Simulation summary

According to r²SCAN, GaMg6NaS8 (space group Fm-3m) (carriers: electrons, per-atom: 0.05) has a SC transition temperature (r2SCAN, electron-doped, 0.05 e⁻/atom) of 4.8 K, a superconducting critical temperature Tc at an electron doping of 0.05 per atom (anisotropic theory, r2SCAN) of 4.8 K, a r2SCAN electron-phonon coupling constant λ at a doping of 0.05 electrons per atom of 0.64 and a logarithmic average phonon frequency ω_log at a doping of 0.05 electrons per atom in r2SCAN of 15.6 meV.

At the HSE level, Cs4PbGe3 (space group P-43n) shows a calculated energy band gap of 1.76 eV.